Calculated properties

crystal, symmetry, case, theory, remark, result, measured
Hf3Zr2SSe9, P3m1, -, HSE06+D3(BJ), -, calculated largest gap near EF 1.010 eV; calculated HOMO-LUMO gap 1.010 eV, -
manganese(II) carbonate, "P2/c, No. 13", -, LC-ωPBE, not the ground state, calculated largest gap near EF 10.30 eV; calculated HOMO-LUMO gap 10.30 eV; maximum atom-resolved spin moment 4.617 μ_B, "MnCO3 (calcite, R-3c): ordered moment = 5 μB (for Mn)"
Pb5CdS6, "P-3m1, No. 164", -, B3LYP, -, calculated largest gap near EF 1.490 eV; calculated HOMO-LUMO gap 1.490 eV, -
TlCuPSe3, "P21/c, No. 14", "magnesium at the thallium position, 1 of 8 replaced", r²SCAN, "doubtful: a missing or small moment may come from starting with too little spin, or none", calculated largest gap near EF 1.382 eV; calculated HOMO-LUMO gap 0.000 eV, -
CdZn5O6, "C2/m, No. 12", "neutral oxygen self-interstitial, 24 atoms/cell", DSH, -, calculated largest gap near EF 2.759 eV; calculated HOMO-LUMO gap 2.759 eV, -
Sr7H12Cl2, "P-6, No. 174", "sodium at the strontium position (3-fold site), 1 of 14 replaced", HSE06, -, calculated largest gap near EF 4.733 eV; calculated HOMO-LUMO gap 0.000 eV; net spin magnetic moment per cell 1 μ_B; maximum atom-resolved spin moment 0.026 μ_B, -
ordered In0.4Ga0.4Al0.2N, "Cm, No. 8", "germanium at the aluminum position, 25% Ge-doped", LDA, -, calculated largest gap near EF 0.650 eV; calculated HOMO-LUMO gap 0.000 eV, -
ordered BeSn0.5Ge0.5As2, "I-4, No. 82", -, r2SCAN+rVV10, -, calculated largest gap near EF 0.907 eV; calculated HOMO-LUMO gap 0.907 eV, -